hexagonal N₃SiTi₄ (P6₃/mmc, No. 194) by r2SCAN meta-GGA => elastic constant (C11) 404 GPa, elastic constant (C12) 135 GPa, elastic constant (C13) 149 GPa, elastic constant (C33) 416 GPa, elastic constant (C44) 177 GPa
tetragonal O₅S₂Sm₂Ti₂ (I4/mmm, No. 139) by r2SCAN meta-GGA => mean Bader charge (Sm) 2.06 e, mean Bader charge (Ti) 2.33 e, mean Bader charge (O) -1.24 e, mean Bader charge (S) -1.29 e
hexagonal Al₃CoHf₃Ni₂ (P6̄2m, No. 189) by r2SCAN meta-GGA => colour CIELAB (L*) 81, colour CIELAB (a*) -2, colour CIELAB (b*) 3, colour CIELAB (C*) 4
orthorhombic Ba₃In₉Pd₂ (Immm, No. 71) by r2SCAN meta-GGA => elastic constant (C11) 93.4 GPa, elastic constant (C12) 29.5 GPa, elastic constant (C13) 30.3 GPa, elastic constant (C22) 53.7 GPa, elastic constant (C23) 23.9 GPa, elastic constant (C33) 82.1 GPa
triclinic C₁₁H₁₂N₂OS (P1̄, No. 2) by r²SCAN+rVV10 shifted to the HSE06 gap => onset of direct absorption at 1 per μm 4.27 eV, computed onset above band gap 0.06 eV, onset of direct absorption at 10 per μm 4.27 eV, direct absorption at 589 nm 0.00 per μm, efficiency of an ideal solar cell 0.5 μm thick by direct absorption 0.0 %
orthorhombic K₂O₂Pd (Immm, No. 71) by r2SCAN meta-GGA => mean Bader basin volume (K) 17.5 Å³, mean Bader basin volume (Pd) 17.7 Å³, mean Bader basin volume (O) 13.9 Å³
tetragonal GeHfRh₅ (P4/mmm, No. 123) by r2SCAN meta-GGA => states at the Fermi level 0.72 per eV per atom
rhombohedral P₂PbRb₂S₆ (R3̄m, No. 166) by r²SCAN+rVV10 shifted to the HSE06 gap => refractive index at long wavelengths 2.49, electronic permittivity 6.22, refractive index at 589 nm 2.82, birefringence at long wavelengths 0.072, birefringence at 589 nm 0.003, onset of direct absorption at 1 per μm 1.25 eV
LiSc2Br6 (C2/c) by r²SCAN+rVV10 => mean Bader charge (Li) 0.91 e, mean Bader charge (Sc) 1.75 e, mean Bader charge (Br) -0.73 e
tetragonal AgCCrY₂ (P4/mmm, No. 123) by r2SCAN meta-GGA => magnetisation 0.30 T, spin polarisation at Fermi level 11 %
ullmannite-type IrSbSe by r2SCAN meta-GGA => elastic constant (C11) 292 GPa, elastic constant (C12) 67.4 GPa, elastic constant (C44) 77.7 GPa
trigonal potassium yttrium sulfate (P3̄, No. 147) by r2SCAN meta-GGA => electrons per atom (filled shells, K 3p) 6.0, band centre from the valence band top (filled shells, K 3p) -10.81 eV, electrons per atom (filled shells, Y 4d) 1.1, band centre from the valence band top (filled shells, Y 4d) -4.07 eV, electrons per atom (filled shells, S 3p) 1.2, band centre from the valence band top (filled shells, S 3p) -5.90 eV